Simulation summary

Task: estimate the ωB97X-D3(BJ) result for the product complex of the gas-phase protolysis TaH2(NH2)Cp2 + NH3 → TaH(NH2)2Cp2 + H2 (singlet).
Answer: interatomic distance R(Ta-H) for the bond cleaved during the reaction 4.38 angstrom, Mayer bond index of the Ta-H bond that the reaction cleaves 0.02, interatomic distance R(H-N) for the bond cleaved during the reaction 2.48 angstrom, Mayer bond index of the H-N bond that the reaction cleaves 0.00, separation of the tantalum and nitrogen atoms between which the reaction forms a bond 2.15 angstrom and Ta–N Mayer BO (bond made in the reaction) 0.87